Relaxed structures from a DFT study of Mn on Si's site at the 90° Shockley partial in Si (Fd-3m)

They can include metastable forms and reference structures, such as a clean host or a free molecule. Learned potentials proposed many of the starting structures, and made any amorphous part.

The defect in the dipole's cell (MnSi575, charge -1, net moment 4 μB), relaxed in r2SCAN:
576
Lattice="18.8602 -18.9094 0.0129 21.0645 18.9094 -0.0214 0 0 15.3992" pbc="T T T"
Si 19.642 -16.152 0.021
Si 21.829 -15.353 0.02
Si 15.071 -13.004 0.014
Si 21.737 -12.997 0.014
Si 17.291 -12.206 0.017
Si 23.92 -12.17 0.011
Si 10.551 -9.876 0.018
Si 17.262 -9.84 0.012
Si 23.891 -9.831 0.006
Si 19.487 -9.054 0.011
Si 19.519 -6.692 0.01
Si 28.313 -5.964 0.013
Si 8.259 -5.888 0.011
Si 15.069 -5.897 0.005
Si 21.747 -5.903 0.006
Si 28.347 -3.637 0.01
Si 34.768 -3.583 0.009
Si 15.168 -3.531 0.003
Si 21.855 -3.543 0.006
Si 3.678 -2.76 0.022
Si 17.442 -2.755 0.003
Si 24.092 -2.757 -0.003
Si 17.743 -0.405 0.012
Si 1.088 0.395 0.036
Si 19.983 0.398 -0.006
Si 20.265 2.748 0.005
Si 34.007 2.696 0.016
Si 7.343 2.79 0.002
Si 13.747 2.897 0.016
Si 29.359 3.393 0.029
Si 22.517 3.539 0.005
Si 36.218 3.539 0.002
Si 15.955 3.61 0.006
Si 29.373 5.8 0.021
Si 16.015 5.947 0.008
Si 22.621 5.899 0.003
Si 31.614 6.63 0.003
Si 18.226 6.717 0.003
Si 24.868 6.67 0.006
Si 24.894 9.038 0.004
Si 11.642 9.07 -0.011
Si 18.244 9.064 0.006
Si 13.842 9.847 0.025
Si 27.13 9.821 0.014
Si 20.453 9.852 0
Si 20.416 12.208 0
Si 27.103 12.198 0.002
Si 15.998 12.982 0
Si 22.628 12.994 -0.003
Si 22.533 15.353 -0.003
Si 18.084 16.143 -0.002
Si 30.476 -2.761 0.072
Si 3.353 -0.399 0.084
Si 7.634 0.427 0.072
Si 13.808 12.184 0.056
Si 13.351 0.615 0.262
Mn 31.23 -0.502 0.633
Si 11.138 0.617 1.255
Si 11.719 -3.427 1.806
Si 10.581 2.869 1.759
Si 16.323 -16.145 1.942
Si 18.525 -15.347 1.946
Si 18.425 -12.99 1.939
Si 25.028 -12.959 1.922
Si 13.901 -12.26 1.94
Si 20.631 -12.2 1.937
Si 13.894 -9.867 1.93
Si 20.597 -9.844 1.933
Si 27.189 -9.814 1.904
Si 16.133 -9.064 1.939
Si 29.407 -9.081 1.925
Si 9.432 -9.049 1.943
Si 22.804 -9.045 1.933
Si 29.402 -6.759 1.928
Si 16.166 -6.687 1.94
Si 22.833 -6.695 1.931
Si 9.435 -6.643 1.93
Si 18.413 -5.907 1.936
Si 25.047 -5.916 1.922
Si 11.686 -5.827 1.869
Si 25.139 -3.564 1.926
Si 18.518 -3.543 1.938
Si 20.77 -2.752 1.927
Si 27.357 -2.81 1.946
Si 33.7 -2.802 1.948
Si 14.056 -2.701 1.907
Si 27.722 -0.47 1.885
Si 33.34 -0.477 1.876
Si 21.056 -0.401 1.91
Si 23.333 0.382 1.858
Si 37.708 0.404 1.917
Si 23.631 2.733 1.915
Si 4.079 2.76 1.935
Si 16.969 2.759 1.935
Si 32.747 3.372 1.938
Si 19.196 3.549 1.931
Si 25.929 3.473 1.91
Si 6.23 3.608 1.906
Si 12.714 3.733 1.92
Si 32.728 5.787 1.927
Si 19.298 5.905 1.927
Si 25.996 5.853 1.918
Si 12.736 6.041 1.928
Si 14.949 6.749 1.932
Si 21.523 6.697 1.926
Si 8.345 6.772 1.861
Si 28.27 9.016 1.936
Si 14.948 9.078 1.941
Si 21.554 9.057 1.926
Si 23.781 9.843 1.925
Si 17.147 9.861 1.928
Si 17.105 12.207 1.926
Si 23.753 12.208 1.925
Si 19.301 12.995 1.924
Si 25.978 13.005 1.927
Si 19.2 15.346 1.918
Si 21.39 16.144 1.919
Si 21.08 18.504 1.927
Si 31.575 -5.927 1.999
Si 31.508 -3.578 2.016
Si 4.832 -3.538 1.95
Si 7.057 -2.709 1.957
Si 14.531 -0.373 2.007
Si 4.484 0.413 2.003
Si 16.749 0.403 1.958
Si 30.428 2.567 2.003
Si 28.259 6.614 1.953
Si 6.796 -0.341 2.108
Si 29.933 0.236 2.473
Si 11.236 -0.342 3.462
Si 9.472 3.685 3.695
Si 26.09 -9.069 3.837
Si 12.776 -9.036 3.847
Si 26.092 -6.742 3.848
Si 12.791 -6.635 3.825
Si 21.847 -3.55 3.849
Si 24.073 -2.764 3.844
Si 10.659 -2.65 3.753
Si 24.319 -0.412 3.813
Si 36.638 -0.404 3.834
Si 26.553 0.34 3.751
Si 34.375 0.378 3.784
Si 13.688 2.785 3.825
Si 22.528 3.536 3.839
Si 36.228 3.545 3.844
Si 22.631 5.901 3.844
Si 9.453 6.01 3.763
Si 18.208 6.695 3.85
Si 24.88 6.675 3.838
Si 11.645 6.778 3.85
Si 18.233 9.047 3.847
Si 24.911 9.053 3.843
Si 20.408 12.197 3.847
Si 27.146 12.246 3.846
Si 22.617 12.985 3.847
Si 22.515 15.342 3.843
Si 18.095 16.147 3.844
Si 19.649 -16.147 3.871
Si 21.835 -15.344 3.871
Si 15.076 -13.003 3.862
Si 21.736 -12.993 3.862
Si 17.296 -12.208 3.864
Si 23.928 -12.195 3.857
Si 10.548 -9.879 3.864
Si 23.891 -9.852 3.854
Si 17.266 -9.845 3.86
Si 19.489 -9.059 3.858
Si 19.521 -6.699 3.856
Si 28.307 -6.038 3.853
Si 15.053 -5.871 3.863
Si 21.744 -5.905 3.854
Si 8.322 -5.808 3.864
Si 28.324 -3.732 3.866
Si 34.791 -3.593 3.868
Si 15.127 -3.494 3.868
Si 8.31 -3.392 3.854
Si 3.653 -2.768 3.865
Si 17.42 -2.742 3.864
Si 3.337 -0.406 3.871
Si 17.724 -0.392 3.918
Si 1.104 0.403 3.85
Si 13.433 0.427 3.899
Si 19.996 0.397 3.865
Si 20.275 2.749 3.851
Si 27.002 2.674 3.867
Si 34.01 2.726 3.851
Si 7.299 2.892 3.857
Si 29.343 3.378 3.945
Si 15.903 3.559 3.854
Si 29.365 5.791 3.903
Si 15.992 5.912 3.855
Si 31.611 6.625 3.854
Si 11.638 9.099 3.854
Si 13.849 9.844 3.866
Si 20.443 9.841 3.85
Si 27.152 9.853 3.851
Si 13.824 12.174 3.882
Si 16.01 12.974 3.86
Si 30.451 -2.852 4.02
Si 7.709 0.602 4.123
Si 29.876 -0.63 4.66
Si 9.912 0.608 5.124
Si 27.655 -0.621 5.562
Si 10.45 2.852 5.627
Si 11.709 -3.436 5.738
Si 37.745 0.403 5.745
Si 8.359 6.749 5.713
Si 16.312 -16.152 5.797
Si 18.517 -15.355 5.798
Si 18.419 -12.996 5.792
Si 25.026 -12.945 5.795
Si 13.944 -12.207 5.786
Si 20.626 -12.208 5.79
Si 20.588 -9.853 5.786
Si 13.916 -9.832 5.772
Si 27.196 -9.828 5.758
Si 9.429 -9.053 5.789
Si 22.795 -9.062 5.779
Si 29.401 -9.063 5.792
Si 16.15 -9.048 5.782
Si 9.432 -6.651 5.786
Si 16.179 -6.681 5.778
Si 22.813 -6.716 5.78
Si 29.398 -6.741 5.799
Si 31.602 -5.995 5.835
Si 18.423 -5.905 5.779
Si 25.022 -5.949 5.774
Si 11.679 -5.835 5.763
Si 4.817 -3.554 5.781
Si 25.077 -3.615 5.778
Si 18.53 -3.546 5.777
Si 27.283 -2.907 5.771
Si 20.779 -2.751 5.775
Si 33.705 -2.791 5.791
Si 7.027 -2.712 5.771
Si 14.016 -2.695 5.816
Si 21.066 -0.401 5.781
Si 33.44 -0.426 5.751
Si 4.324 0.406 5.823
Si 16.591 0.409 5.842
Si 23.306 0.399 5.755
Si 23.604 2.748 5.774
Si 4.083 2.771 5.784
Si 16.956 2.752 5.781
Si 19.191 3.542 5.772
Si 25.881 3.514 5.766
Si 32.866 3.512 5.798
Si 6.239 3.629 5.8
Si 12.662 3.587 5.752
Si 12.705 5.932 5.759
Si 19.295 5.902 5.773
Si 25.976 5.882 5.772
Si 32.786 5.882 5.78
Si 28.234 6.648 5.795
Si 14.915 6.707 5.778
Si 21.525 6.688 5.769
Si 14.931 9.05 5.787
Si 21.554 9.048 5.771
Si 28.259 9.038 5.78
Si 17.141 9.826 5.774
Si 23.781 9.83 5.769
Si 17.114 12.168 5.77
Si 23.749 12.196 5.768
Si 19.303 12.988 5.773
Si 25.97 12.991 5.768
Si 19.209 15.344 5.768
Si 21.401 16.144 5.771
Si 21.134 18.512 5.767
Si 31.576 -3.673 5.882
Si 6.531 -0.376 5.882
Si 14.268 -0.334 5.945
Si 30.643 2.675 5.881
Si 31.26 0.378 6.216
Si 9.817 -0.374 7.309
Si 26.729 0.333 7.546
Si 10.407 -2.683 7.596
Si 24.424 -0.41 7.64
Si 34.523 0.364 7.647
Si 9.468 3.675 7.587
Si 9.444 5.998 7.64
Si 19.651 -16.15 7.724
Si 21.836 -15.348 7.721
Si 15.074 -12.998 7.718
Si 21.743 -12.991 7.714
Si 17.295 -12.203 7.718
Si 23.927 -12.161 7.712
Si 10.548 -9.868 7.718
Si 17.262 -9.838 7.713
Si 23.9 -9.82 7.707
Si 12.784 -9.054 7.698
Si 19.487 -9.053 7.711
Si 26.108 -9.038 7.683
Si 12.813 -6.669 7.675
Si 19.516 -6.692 7.71
Si 26.128 -6.698 7.697
Si 8.258 -5.886 7.709
Si 15.068 -5.896 7.704
Si 21.743 -5.903 7.706
Si 28.341 -5.931 7.719
Si 28.385 -3.586 7.727
Si 34.806 -3.63 7.692
Si 8.184 -3.513 7.699
Si 15.166 -3.529 7.703
Si 21.844 -3.544 7.706
Si 3.679 -2.761 7.723
Si 17.439 -2.754 7.702
Si 24.077 -2.755 7.698
Si 17.741 -0.404 7.709
Si 36.736 -0.409 7.682
Si 1.112 0.399 7.745
Si 19.98 0.4 7.689
Si 27.019 2.691 7.662
Si 34.021 2.702 7.726
Si 7.343 2.789 7.701
Si 20.261 2.75 7.702
Si 13.748 2.896 7.714
Si 29.333 3.429 7.732
Si 22.512 3.541 7.699
Si 36.23 3.547 7.712
Si 15.956 3.61 7.703
Si 29.36 5.826 7.714
Si 16.015 5.947 7.703
Si 22.618 5.901 7.7
Si 31.609 6.641 7.702
Si 11.648 6.741 7.68
Si 18.227 6.715 7.701
Si 24.865 6.671 7.7
Si 24.892 9.04 7.7
Si 11.644 9.063 7.687
Si 18.245 9.062 7.703
Si 13.85 9.828 7.719
Si 20.455 9.849 7.698
Si 27.127 9.825 7.706
Si 13.826 12.16 7.749
Si 20.419 12.204 7.698
Si 27.101 12.201 7.698
Si 16.019 12.945 7.692
Si 22.63 12.991 7.697
Si 22.534 15.349 7.696
Si 18.105 16.134 7.695
Si 30.601 -2.849 7.845
Si 3.367 -0.4 7.789
Si 7.632 0.426 7.772
Si 13.353 0.614 7.961
Si 31.156 -0.61 8.378
Si 11.139 0.616 8.954
Si 33.348 -0.606 9.409
Si 11.72 -3.424 9.505
Si 10.582 2.867 9.459
Si 16.332 -16.148 9.647
Si 18.531 -15.346 9.647
Si 18.426 -12.99 9.64
Si 25.027 -12.961 9.622
Si 13.897 -12.259 9.64
Si 20.632 -12.199 9.637
Si 13.892 -9.866 9.63
Si 20.598 -9.843 9.632
Si 27.187 -9.821 9.604
Si 16.131 -9.064 9.639
Si 29.405 -9.097 9.623
Si 9.43 -9.042 9.643
Si 22.805 -9.043 9.632
Si 29.399 -6.778 9.629
Si 16.164 -6.687 9.64
Si 22.831 -6.693 9.629
Si 9.434 -6.639 9.63
Si 18.41 -5.908 9.636
Si 25.046 -5.911 9.621
Si 11.686 -5.824 9.569
Si 25.133 -3.56 9.622
Si 18.512 -3.543 9.638
Si 33.747 -2.9 9.638
Si 20.761 -2.751 9.627
Si 27.349 -2.79 9.649
Si 14.057 -2.699 9.608
Si 21.038 -0.399 9.614
Si 27.586 -0.432 9.567
Si 23.305 0.391 9.567
Si 37.729 0.402 9.626
Si 23.618 2.74 9.615
Si 4.081 2.758 9.636
Si 16.969 2.761 9.635
Si 32.733 3.377 9.637
Si 19.197 3.549 9.632
Si 25.913 3.488 9.612
Si 6.231 3.606 9.606
Si 12.715 3.731 9.619
Si 32.721 5.794 9.624
Si 19.297 5.906 9.629
Si 25.988 5.865 9.618
Si 12.738 6.038 9.628
Si 28.247 6.636 9.649
Si 14.952 6.742 9.631
Si 21.524 6.696 9.627
Si 8.344 6.766 9.56
Si 28.264 9.032 9.631
Si 14.953 9.069 9.642
Si 21.554 9.056 9.627
Si 23.781 9.84 9.626
Si 17.152 9.853 9.63
Si 17.113 12.196 9.632
Si 23.753 12.206 9.626
Si 19.307 12.989 9.625
Si 25.978 13.002 9.627
Si 19.206 15.338 9.623
Si 21.394 16.14 9.621
Si 21.096 18.501 9.631
Si 31.592 -6.014 9.711
Si 4.832 -3.54 9.651
Si 7.057 -2.71 9.658
Si 14.534 -0.371 9.708
Si 4.489 0.412 9.71
Si 16.752 0.405 9.66
Si 30.377 2.643 9.715
Si 31.572 -3.692 9.775
Si 6.799 -0.342 9.811
Si 29.777 0.338 9.979
Si 11.237 -0.342 11.162
Si 34.286 0.332 11.414
Si 9.472 3.682 11.394
Si 26.088 -9.072 11.536
Si 12.776 -9.033 11.547
Si 26.089 -6.745 11.545
Si 12.792 -6.633 11.525
Si 28.303 -6.041 11.547
Si 21.842 -3.55 11.546
Si 24.065 -2.76 11.54
Si 10.659 -2.649 11.454
Si 24.295 -0.405 11.521
Si 36.587 -0.415 11.492
Si 26.514 0.362 11.476
Si 33.991 2.696 11.535
Si 13.688 2.785 11.527
Si 22.528 3.537 11.546
Si 36.212 3.528 11.538
Si 22.631 5.902 11.548
Si 9.453 6.006 11.462
Si 24.88 6.677 11.545
Si 11.645 6.773 11.549
Si 24.911 9.054 11.547
Si 27.146 12.246 11.548
Si 22.617 12.983 11.549
Si 22.515 15.34 11.547
Si 18.099 16.144 11.547
Si 19.651 -16.149 11.573
Si 21.836 -15.345 11.571
Si 15.067 -13.015 11.559
Si 21.736 -12.995 11.562
Si 17.289 -12.216 11.562
Si 23.927 -12.197 11.556
Si 10.548 -9.875 11.563
Si 17.262 -9.851 11.559
Si 23.889 -9.854 11.553
Si 19.486 -9.062 11.557
Si 19.518 -6.702 11.554
Si 15.053 -5.87 11.564
Si 21.741 -5.906 11.552
Si 8.322 -5.808 11.565
Si 28.325 -3.734 11.553
Si 34.801 -3.605 11.599
Si 15.127 -3.492 11.569
Si 8.31 -3.392 11.556
Si 3.653 -2.77 11.568
Si 17.42 -2.741 11.566
Si 3.337 -0.409 11.576
Si 17.726 -0.391 11.623
Si 1.103 0.401 11.559
Si 13.434 0.427 11.6
Si 19.999 0.397 11.577
Si 20.275 2.75 11.555
Si 26.987 2.695 11.568
Si 7.3 2.89 11.557
Si 15.904 3.559 11.556
Si 29.35 5.831 11.599
Si 15.993 5.912 11.559
Si 31.608 6.63 11.556
Si 18.208 6.696 11.554
Si 18.232 9.048 11.556
Si 11.639 9.092 11.555
Si 13.856 9.82 11.573
Si 20.444 9.84 11.553
Si 27.151 9.853 11.555
Si 13.835 12.141 11.605
Si 20.408 12.196 11.553
Si 16.013 12.963 11.567
Si 30.461 -2.873 11.7
Si 29.317 3.443 11.651
Si 7.711 0.6 11.826
Si 29.902 -0.615 12.153
Si 9.913 0.608 12.826
Si 27.713 -0.628 13.207
Si 10.45 2.853 13.328
Si 11.709 -3.436 13.439
Si 33.383 -0.414 13.426
Si 37.687 0.391 13.428
Si 8.357 6.746 13.411
Si 16.301 -16.158 13.489
Si 18.508 -15.361 13.493
Si 18.413 -13.002 13.491
Si 25.024 -12.947 13.495
Si 13.94 -12.21 13.483
Si 20.621 -12.212 13.488
Si 20.585 -9.856 13.484
Si 13.916 -9.834 13.47
Si 27.193 -9.832 13.456
Si 9.431 -9.055 13.491
Si 22.792 -9.064 13.477
Si 29.398 -9.066 13.488
Si 16.15 -9.049 13.481
Si 9.433 -6.652 13.487
Si 16.18 -6.682 13.477
Si 22.812 -6.718 13.477
Si 29.392 -6.747 13.494
Si 31.592 -5.99 13.53
Si 18.424 -5.905 13.479
Si 25.02 -5.948 13.469
Si 11.68 -5.835 13.463
Si 4.817 -3.555 13.483
Si 25.077 -3.613 13.465
Si 18.533 -3.546 13.478
Si 27.283 -2.906 13.456
Si 20.783 -2.751 13.478
Si 33.664 -2.779 13.49
Si 7.027 -2.712 13.472
Si 14.017 -2.695 13.518
Si 21.077 -0.402 13.493
Si 4.323 0.405 13.525
Si 16.59 0.41 13.545
Si 23.323 0.396 13.48
Si 23.61 2.747 13.48
Si 30.626 2.679 13.529
Si 4.082 2.769 13.484
Si 16.957 2.753 13.484
Si 19.192 3.542 13.476
Si 25.887 3.513 13.483
Si 32.851 3.498 13.485
Si 6.238 3.627 13.5
Si 12.662 3.588 13.454
Si 12.705 5.934 13.461
Si 19.296 5.902 13.477
Si 25.979 5.881 13.48
Si 32.786 5.87 13.476
Si 14.915 6.706 13.484
Si 21.525 6.688 13.474
Si 28.236 6.651 13.511
Si 14.932 9.047 13.501
Si 21.554 9.049 13.475
Si 28.26 9.038 13.488
Si 17.138 9.833 13.482
Si 23.781 9.83 13.473
Si 17.105 12.179 13.487
Si 23.749 12.196 13.471
Si 19.297 12.993 13.476
Si 25.971 12.989 13.471
Si 19.204 15.349 13.477
Si 21.396 16.146 13.473
Si 21.096 18.509 13.457
Si 31.536 -3.671 13.599
Si 6.531 -0.376 13.584
Si 14.267 -0.333 13.646
Si 31.196 0.385 13.758
Si 9.817 -0.374 15.01
Si 10.408 -2.683 15.296
Si 24.49 -0.418 15.345
Si 26.834 0.305 15.251
Si 9.467 3.678 15.287
Si 9.444 6.001 15.34
Si 12.785 -9.057 15.397
Si 26.095 -9.054 15.381
Si 12.814 -6.671 15.374
Si 26.109 -6.721 15.393
Si 8.185 -3.514 15.399
Si 36.681 -0.406 15.379
Si 34.443 0.353 15.373
Si 27.046 2.67 15.366
Si 11.647 6.747 15.381
